First-principles data

| Crystal | Space group | Theory | Result |
|---|---|---|---|
| Dy4PdGa12 | No. 229 | DFT-r2SCAN | plasma energy ħω_p 3.59 eV; v_F,rms 6.61 ×10⁵ m/s; ρ_0λ product 27.1 ×10⁻¹⁶ Ω m² |
| Ca2Zn2Si3 | No. 63 | DFT-r2SCAN | plasma energy ħω_p 2.38 eV; v_F,rms 4.55 ×10⁵ m/s; ρ_0λ product 45.3 ×10⁻¹⁶ Ω m²; ħω_p,min 1.58 eV; maximum plasma frequency 3.33 eV; ρ_0λ along the best axis 26.6 ×10⁻¹⁶ Ω m² |
| YRuRhSi2 | No. 119 | DFT-r2SCAN | plasma energy ħω_p 4.97 eV; v_F,rms 6.99 ×10⁵ m/s; ρ_0λ product 14.1 ×10⁻¹⁶ Ω m²; ħω_p,min 4.30 eV; maximum plasma frequency 6.09 eV; ρ_0λ along the best axis 9.60 ×10⁻¹⁶ Ω m² |
| Rh2FeGa | Fm-3m | DFT-r2SCAN | plasma energy ħω_p 4.47 eV; v_F,rms 3.02 ×10⁵ m/s; ρ_0λ product 14.3 ×10⁻¹⁶ Ω m²; degree of transport spin polarisation 82 % |
| Au3Sn2Bi | No. 11 | DFT-r2SCAN | plasma energy ħω_p 6.32 eV; v_F,rms 9.20 ×10⁵ m/s; ρ_0λ product 12.0 ×10⁻¹⁶ Ω m²; ħω_p,min 5.86 eV; maximum plasma frequency 6.62 eV; ρ_0λ along the best axis 10.9 ×10⁻¹⁶ Ω m² |
| Sr2Pt3Al5 | No. 72 | DFT-r2SCAN | plasma energy ħω_p 3.05 eV; v_F,rms 4.23 ×10⁵ m/s; ρ_0λ product 24.1 ×10⁻¹⁶ Ω m²; ħω_p,min 2.52 eV; maximum plasma frequency 3.38 eV; ρ_0λ along the best axis 20.0 ×10⁻¹⁶ Ω m² |
| BaRh3 | No. 166 | DFT-r2SCAN | plasma energy ħω_p 2.97 eV; v_F,rms 2.51 ×10⁵ m/s; ρ_0λ product 15.7 ×10⁻¹⁶ Ω m²; ħω_p,min 1.86 eV; maximum plasma frequency 3.39 eV; ρ_0λ along the best axis 12.5 ×10⁻¹⁶ Ω m² |
| Sr4Al5Ge6 | No. 36 | DFT-r2SCAN | plasma energy ħω_p 2.40 eV; v_F,rms 4.64 ×10⁵ m/s; ρ_0λ product 44.5 ×10⁻¹⁶ Ω m²; ħω_p,min 1.45 eV; maximum plasma frequency 3.60 eV; ρ_0λ along the best axis 23.4 ×10⁻¹⁶ Ω m² |
| Hf5O2 | No. 15 | DFT-r2SCAN | plasma energy ħω_p 1.98 eV; v_F,rms 3.07 ×10⁵ m/s; ρ_0λ product 40.9 ×10⁻¹⁶ Ω m²; ħω_p,min 1.68 eV; maximum plasma frequency 2.43 eV; ρ_0λ along the best axis 27.3 ×10⁻¹⁶ Ω m² |
| WNi4Pt5 | No. 123 | DFT-r2SCAN | plasma energy ħω_p 4.93 eV; v_F,rms 3.64 ×10⁵ m/s; ρ_0λ product 8.18 ×10⁻¹⁶ Ω m²; ħω_p,min 2.65 eV; maximum plasma frequency 5.74 eV; ρ_0λ along the best axis 5.94 ×10⁻¹⁶ Ω m² |
| LaCuZnIn | No. 216 | DFT-r2SCAN | plasma energy ħω_p 5.63 eV; v_F,rms 8.35 ×10⁵ m/s; ρ_0λ product 13.0 ×10⁻¹⁶ Ω m² |
| Ca2Au3Zn | No. 8 | DFT-r2SCAN | plasma energy ħω_p 5.15 eV; v_F,rms 7.39 ×10⁵ m/s; ρ_0λ product 14.2 ×10⁻¹⁶ Ω m²; ħω_p,min 4.67 eV; maximum plasma frequency 5.83 eV; ρ_0λ along the best axis 11.5 ×10⁻¹⁶ Ω m² |
| Ag2CuGaS4 | No. 82 | DFT-r2SCAN | plasma energy ħω_p 2.74 eV; v_F,rms 2.66 ×10⁵ m/s; ρ_0λ product 20.5 ×10⁻¹⁶ Ω m²; ħω_p,min 2.67 eV; maximum plasma frequency 2.78 eV; ρ_0λ along the best axis 19.5 ×10⁻¹⁶ Ω m² |
| HfCo | No. 71 | DFT-r2SCAN | plasma energy ħω_p 3.21 eV; v_F,rms 3.48 ×10⁵ m/s; ρ_0λ product 18.0 ×10⁻¹⁶ Ω m²; ħω_p,min 1.93 eV; maximum plasma frequency 3.79 eV; ρ_0λ along the best axis 13.0 ×10⁻¹⁶ Ω m² |
| Fe2Ni5Rh | No. 55 | DFT-r2SCAN | plasma energy ħω_p 5.03 eV; v_F,rms 5.07 ×10⁵ m/s; ρ_0λ product 12.5 ×10⁻¹⁶ Ω m²; ħω_p,min 4.57 eV; maximum plasma frequency 5.33 eV; ρ_0λ along the best axis 11.0 ×10⁻¹⁶ Ω m² |
| Ca2Sc2Sb2P | No. 139 | r2SCAN+rVV10 | plasma energy ħω_p 2.27 eV; v_F,rms 2.97 ×10⁵ m/s; ρ_0λ product 30.5 ×10⁻¹⁶ Ω m²; ħω_p,min 1.03 eV; maximum plasma frequency 2.69 eV; ρ_0λ along the best axis 22.0 ×10⁻¹⁶ Ω m² |